DFT results

We ran r²SCAN+rVV10 on Ga2InI3 in I4/mmm and found that its mean Bader charge (In) is 0.61 e, its mean Bader charge (Ga) is 0.56 e and its mean Bader charge (I) is -0.58 e.

We ran r²SCAN on FeNi3Rh2 in C2/m and found that its mean Bader charge (Fe) is 0.57 e, its mean Bader charge (Ni) is 0.05 e and its mean Bader charge (Rh) is -0.37 e.

When Sn2CuNi9 in P4/mmm is calculated with r²SCAN, the mean Bader charge (Ni) is -0.13 e, the mean Bader charge (Cu) is 0.03 e and the mean Bader charge (Sn) is 0.57 e.

When Zn3Rh4Cr in Pmmm is calculated with r²SCAN, the mean Bader charge (Cr) is 0.99 e, the mean Bader charge (Rh) is -0.58 e and the mean Bader charge (Zn) is 0.44 e.